Computed values

crystal  symmetry  theory  bulk modulus [GPa]
Co₃Mn₂Pd  P3m1  MACE-MPA-0 (machine-learned potential)  120